Q: What does r2SCAN meta-GGA give for orthorhombic TaSbO$_{4}$ [Pnna, orthorhombic]?
A: The depth of the hole polaron level is 1.45 eV and the hole self-trapping energy is 0.44 eV.

Q: What does r2SCAN+rVV10 give for trigonal barium zinc oxide [P3$_{1}$21, trigonal]?
A: The depth of the hole polaron level is 0.79 eV and the hole self-trapping energy is 0.28 eV.

Q: What does r2SCAN+rVV10 give for Mg(BF4)F [C2/c]?
A: The depth of the hole polaron level is 4.03 eV and the hole self-trapping energy is 1.884 eV.

Q: What does r2SCAN meta-GGA give for monoclinic yttrium disulfide [C2/m, monoclinic]?
A: The depth of the hole polaron level is 0.68 eV and the hole self-trapping energy is 0.005 eV.